DFT results

At the r²SCAN+rVV10 level, Ti(OMe)4 adsorbed on hydroxylated monoclinic HfO2(-111), with 2.3 terminal OH and 2.3 bridging OH per nm² (molecular adsorbate, areal density 0.76 nm⁻²) (remark: a bond of the surface opens) shows a shortest bond from adsorbate O to surface Hf of 2.21 angstrom, a shortest bond from adsorbate Ti to surface O of 1.93 angstrom, a largest-magnitude change in Ti-O bond length on adsorption (signed) of 0.111 angstrom and a largest-magnitude change in C-O bond length on adsorption (signed) of 0.026 angstrom.